ωB97M-V/C-PCM//B3LYP-D4 run on wet-chemical oxidation by H2SO5 of the Si-C bond of SiF3-CH2SiH3, a molecular cluster representing SiC or SiCO, in water, 3 extra explicit H2O, preassociated etchant at 1 mol/L, multistep oxidation (remark: this method missed its lab check; the change with temperature is unreliable; B3LYP-D4 and ωB97M-V disagree, so the saddle may be misplaced; probably too high, as this functional overestimates saddles with a long O-O bond) finished: log10 of the Eyring rate constant per bond (s⁻¹) at 80 °C and 1 M preassociated etchant = -13.6, log10 of the Eyring rate constant per bond (s⁻¹) at 130 °C and 1 M preassociated etchant = -11.6
ωB97M-V/C-PCM//B3LYP-D4 run on the aqueous cleavage of the Si-N bond of Si(NH2)2(OH)-N(SiH3)2 (a cluster model of silicon nitride) by OH⁻ with N(CH3)4⁺, 3 further explicit waters, etchant at 1 mol/L, its parts already together, associative path (remark: this method missed its lab check; the change with temperature is unreliable; ωB97M-V's Si-N barriers are far below those from measured etch rates) finished: log10 of the Eyring rate constant per bond (s⁻¹) at 80 °C and 1 M preassociated etchant = 3.1
PBE0-D3(BJ)/SMD//B3LYP-D4 run on Ge-Ge bond cleavage in GeH2(GeH3)-GeH3 (a cluster model of germanium) by OH⁻ in aqueous solution, 4 additional explicit water molecules, 1 M etchant, direct pathway without adduct formation (remark: this method missed its lab check; the change with temperature is unreliable; ωB97M-V's barriers for Ge and SiGe are far above those from measured etch rates) finished: log10 of the Eyring rate constant per bond (s⁻¹) at 80 °C and 1 M etchant = -4.2
LC-ωPBE-D3(BJ)/SMD//B3LYP-D4 run on splitting of Si(OSiH3)(OH)2-OH (model cluster for SiO2) at its Si–O bond by aqueous HF with two etchant molecules taking part, explicit solvation by 3 extra waters, 1 molar etchant in preassociated form, associative channel (remark: this method missed its lab check; the change with temperature is unreliable) finished: log10 of the Eyring rate constant per bond (s⁻¹) at 80 °C and 1 M preassociated etchant = 1.9